DFT results

Within vdW-DF2, (hexafluoroacetylacetonato)(vinyltrimethylsilane)copper adsorbed on bare Cu(111) (undissociated, 0.67 molecules/nm²) (remark: partly dissociated, with a bond stretched by over 18%) is found to have a shortest bond from adsorbate Cu to surface Cu of 2.56 Å.

Cu(CH3C(O)CHC(CH2)O) adsorbed on Al-terminated θ-CuAl2(001) was studied in rev-vdW-DF2, where its shortest bond from adsorbate Cu to surface Cu equals 2.39 Å, its shortest bond from adsorbate Cu to surface Al equals 2.42 Å, its shortest bond from adsorbate C to surface Al equals 2.15 Å, its shortest bond from adsorbate O to surface Al equals 1.85 Å, its longest C-C bond length within the adsorbate equals 1.49 Å and its longest C-O bond length within the adsorbate equals 1.33 Å.